Task: estimate the rev-vdW-DF2 result for a nanosheet of CdO2Pb [P4mm] (1 layer) (remark: doubtful).
Answer: VBM depth below vacuum 4.1 eV

Q: What does DFT (PBEsol) give for the As2Ga2InSb(11-20) surface [P3m1] (6.3 Å film)?
A: The VBM depth below vacuum is 4.8 eV.

Q: What does SCAN give for the (010) surface of Al2Se3 [Cc] (6.7 Å film)?
A: The VBM depth below vacuum is 6.1 eV.

Q: What does PBE+D3(BJ) give for a nanosheet of BiSbTe3 [R3m] (2 layers) (remark: doubtful)?
A: The VBM depth below vacuum is 4.8 eV.

Task: estimate the DFT (r2SCAN) result for the (11-20) surface of Mg3SSeTe [P3m1] (4.3 Å film).
Answer: VBM depth below vacuum 6.4 eV

Q: What does DFT (PBEsol) give for the (11-20) surface of CuPt-ordered In2AsSb [R3m] (6.7 Å film)?
A: The VBM depth below vacuum is 4.8 eV.

Task: estimate the DFT (PBEsol) result for the BGaP2(11-20) surface [P3m1] (3.5 Å film).
Answer: VBM depth below vacuum 5.6 eV

Task: estimate the DFT (PBEsol) result for a sheet of Al4Te2SeS (remark: doubtful).
Answer: VBM depth below vacuum 5.0 eV

Q: What does DFT (PBE) give for the ordered PbS0.75Se0.25(10-10) surface [R-3m] (4.9 Å film)?
A: The VBM depth below vacuum is 4.8 eV.

Q: What does DFT (PBE) give for the (001) face of germanium (Ge) (4.3 Å film, hydrogen-capped)?
A: The VBM depth below vacuum is 5.5 eV.

Q: What does HSE06@PBE give for a nanosheet of ordered InOCl0.5Br0.5 [Pmm2] (2 layers) (remark: doubtful)?
A: The VBM depth below vacuum is 8.2 eV.

Task: estimate the HSE06@PBE result for the (100) face of matlockite (ClFPb) [P4/nmm] (4.1 Å film).
Answer: VBM depth below vacuum 7.8 eV